Simulation summary

1. ferroelectric lithium tantalate, Sn_{Ta}: r²SCAN shortest Sn–O separation, defect charge +1 1.99 Å, Sn displacement from the ideal lattice site, charge state +1 0.12 Å